CaCoF4 (I41/a); r2SCAN+U; Bader partial charge averaged over Ca sites: 1.70 e; Bader partial charge averaged over Co sites: 1.54 e; Bader partial charge averaged over F sites: -0.81 e